Calculated properties

## gas-phase reaction Ag(iPr-fmd) → Ag + iPr-fmd, iPr-fmd: N,N'-diisopropylformamidinato
CCSD(T)//PBE0-D3(BJ) results
remark: not checked against measurements
ΔH_diss(298 K) of the bond: 209.6 kJ/mol

## low-density a-InGaZnO₄ (ρ = 4.75 g/cm³), O atom (bonded to 2 In and 2 Zn; 2.65 Å from the defect) at an O vacancy holding two H (charge +2; as one H on metal and a hydroxyl; the missing O was bonded to 2 In, 1 Ga and 1 Zn; nearest metals Zn at 2.0 Å, Ga at 2.1 Å, In at 2.6 Å, In at 2.7 Å and Ga at 3.3 Å)
HSE06 on r2SCAN geometries results
remark: such values missed their lab check; a learned potential made the glass
¹⁷O QCC (C_Q): -2.97 MHz

## rhombohedral VF₃ (vanadium fluoride) (R3̄c, no. 167)
RPBE//rev-vdW-DF2 results
remark: not checked against measurements; open d shells are described poorly without a U
formation enthalpy: -2.78 eV atom⁻¹
measured: formation enthalpy -1297 kJ/mol (298.15 K)

## gas-phase dissociative ionization e⁻ + MgCp(SMe) → Mg(SMe)⁺ + Cp + 2 e⁻
PBE0-D3(BJ)//ωB97X-D3(BJ) results
remark: not checked against measurements
thermochemical threshold at 0 K: 10.55 eV

## the gas-phase dissociative ionization e⁻ + CuHCl → CuH⁺ + Cl + 2 e⁻
B2GP-PLYP-D3(BJ)//ωB97X-D3(BJ) results
remark: not checked against measurements
thermochemical threshold at 0 K: 11.88 eV

## R-type 2L-WSe₂ in a sliding-induced stacking transition from AbA BcB to AbA CaC, -4% equibiaxial strain, bottom-up stacking notation, uppercase anions
LDA results
remark: not checked against measurements
shear DW energy (FK model): 1.117 eV/nm
tensile domain-wall energy per unit length in the FK model: 1.731 eV/nm
tensile domain-wall width w from the Frenkel-Kontorova (FK) model: 7.28 nm

## bare Cu(111), reaction EtI → C2H4I* + H* (by C-H scission; EtI = iodoethane), 0.88 nm² cell
r2SCAN+rVV10 results
remark: this method missed its lab check on barriers; a lower path may exist
reaction barrier from the adsorbed state: 1.51 eV
transition-state energy relative to the separated reactants: 0.65 eV

## gas-phase reaction SnMe3(CF3) → SnMe3 + CF3
PBE0-D3(BJ) results
reactant Sn-C distance to the leaving group: 2.217 Å
total Mayer-Wiberg bond order to the leaving ligand: 0.76
relaxed force constant of the cleaved bond, before cleavage: 186 N/m
q_Bader(leaving ligand) in the reactant: -0.54 e
De (frozen fragment geometries): 318 kJ/mol

## bare W(110), reaction Hf(NMe2)4 → C8H23HfN4* + H* (by C-H scission; Hf(NMe2)4 = tetrakis(dimethylamido)hafnium) at a full inhibitor layer of butylamine (bound by BuNH2 → C4H10N* + ½ H2; 6.1 per nm²), 1.48 nm² cell, gas at 10 Pa
transition-state theory on optB88-vdW//r2SCAN+rVV10 results
remark: not checked against measurements; from a constrained structure, not a true saddle; the inhibitors move aside, over an unknown barrier; with estimated vibrations
Arrhenius activation energy of the reaction from the adsorbed state at 250 °C: 7.04 eV
decadic logarithm of the rate coefficient in s⁻¹ for reaction out of the adsorbed state at 250 °C: -59.3
lg of the reactive collision probability at the surface at 250 °C: -72.0

## cubic YAg intermetallic (Pm3̄m, no. 221)
PBEsol + Boltzmann transport with electron-phonon scattering results
remark: the same calculation in r2SCAN missed its lab check
phonon-limited electrical resistivity at 295 K: 17.2 μΩ cm
EMFP at 295 K (ρλ product / phonon-limited resistivity): 7.23 nm

## bcc Mo(211) under a thin melt-quenched SiO2 layer deposited with about 4 extra O atoms per nm², layer of 43 atoms per nm², mean of 2 samples, 146 Å² surface cell
PBEsol + Boltzmann transport results
remark: the same calculation in r2SCAN missed its lab check; a learned potential made the layer
1 − p, with p the Fuchs specularity parameter (0 for specular reflection): 0.754
resistivity size-effect coefficient per surface, Δρ × t, thick-film limit, average over current directions: 8.40 μΩ cm nm
resistivity size-effect coefficient per surface, Δρ × t, thick-film limit, transport along [11̄1̄]: 7.54 μΩ cm nm
resistivity size-effect coefficient per surface, Δρ × t, thick-film limit, transport along [011̄]: 9.25 μΩ cm nm

## gas-phase dissociation SiF2(NHtBu)⁻ → SiF2 + NHtBu⁻
ωB97M-V//ωB97X-D3(BJ) results
remark: not checked against measurements
reaction energy for dissociation at 0 K: 3.28 eV